DFT results

We ran rev-vdW-DF2 on substitutional Mg on one Al site 2.9 Å below the Al-terminated NiAl(100) surface and found that its vertical position of Mg above the clean surface's outermost atoms is -2.83 angstrom, its distance of Mg from the ideal lattice position is 0.03 angstrom, its distance between Mg and the closest Ni atom is 2.57 angstrom, its distance between Mg and the closest Al atom is 2.81 angstrom, its Bader charge of the magnesium atom is 1.51 e and its maximal displacement magnitude among host atoms is 0.13 angstrom.